Simulation summary

| Crystal | System | Method | Remark | Result |
|---|---|---|---|---|
| interstitial H in amorphous Ga-Zn oxide (Ga:Zn = 1:5) | 150-atom sample no. 6 | r2SCAN + transition-state theory | a learned potential made the glass; not checked against measurements | H/D diffusivity ratio, D<sub>H</sub>/D<sub>D</sub>, at 100 °C 1.9; H/D diffusivity ratio, D<sub>H</sub>/D<sub>D</sub>, at 200 °C 1.5 |
| interstitial H in amorphous In-W oxide (In:W = 14:1) | 156-atom sample no. 6 | r2SCAN + transition-state theory | a learned potential made the glass; not checked against measurements | H/D diffusivity ratio, D<sub>H</sub>/D<sub>D</sub>, at 100 °C 3.4; H/D diffusivity ratio, D<sub>H</sub>/D<sub>D</sub>, at 200 °C 2.7; H/D diffusivity ratio, D<sub>H</sub>/D<sub>D</sub>, at 300 °C 2.2; H/D diffusivity ratio, D<sub>H</sub>/D<sub>D</sub>, at 400 °C 1.9 |